DFT results

trigonal PdTe5 (P-3m1) was studied in DFT (r2SCAN), where its magnetic moment per atom equals 0.00 Bohr magnetons per atom.
Within DFT (r2SCAN), Sn5Se6 (C2/m) is found to have a formation energy from the elements of -0.40 eV/atom.
The (103) surface of Fe2Pt (I4/mmm) was studied in DFT (r2SCAN), where its surface energy γ equals 1.87 J/m^2.
Within DFT (r2SCAN), stannite Cu2MgSnS4 is found to have a r2SCAN high-frequency relative permittivity of 7.20.
Within r2SCAN+rVV10, La2C2F (C2/c) is found to have a shear modulus μ of 26 GPa and an elastic modulus of 68 GPa.
Within HSE06+D3, hexagonal BaCoSiO4 (P63) is found to have a largest atom-resolved magnetic moment of 2.50 μ_B, a magnetization of 0.00 T and an energetic preference for ferromagnetism over the lowest-lying alternative ordering of -2 meV per magnetic atom.
Within DFT (r2SCAN), cubic Fe2CoAl (F-43m) is found to have a shear modulus μ of 63 GPa and an elastic modulus of 168 GPa.
Ti2VO5 (C2/c) was studied in r2SCAN+U, where its magnetic moment per atom equals 0.00 Bohr magnetons per atom.
Within DFT (r2SCAN), monoclinic Hf4CO (P21/c) is found to have a formation energy from the elements of -1.30 eV/atom.
SbSiTe3 (R-3) was studied in a photovoltaic cell's simulation (drift-diffusion, with HSE06's gap and AMSET on r2SCAN's bands), where its power conversion efficiency under 520 nm laser illumination equals 10.9 %, its PV cell fill factor under monochromatic laser light at 520 nm equals 68 %, its J_sc/P_in (520 nm laser) equals 419 mA/W and its open-circuit photovoltage under laser excitation at 520 nm equals 0.38 V.
The (110) facet of monoclinic Bi2O2(SO4) (C2/c) was studied in DFT (r2SCAN), where its surface energy γ equals 0.45 J/m^2.
tetragonal Pd3Ge (I4/mcm) was studied in DFT (r2SCAN), where its formation energy from the elements equals -0.42 eV/atom.
orthorhombic KSCN(100) was studied in DFT (r2SCAN), where its surface energy γ equals 0.18 J/m^2.
tetragonal YPd15Sn4(115) (P4/mmm) was studied in DFT (r2SCAN), where its surface energy γ equals 1.31 J/m^2.
Within DFT (r2SCAN), tetragonal CaCr4C4 (I4/m) is found to have a formation energy from the elements of -0.07 eV/atom.
Within DFT (r2SCAN), monoclinic SiSeS (P21/c) is found to have a mass per unit volume of 2.87 g/cm3, an E_compound − E_competing phases of 8 meV per atom and a crystal binding energy relative to isolated atoms of 4.02 eV/atom. In experiments on SiSeS (phase not stated), the density is 2.67 g/cm³ (orthorhombic, shock-synthesised, X-ray density).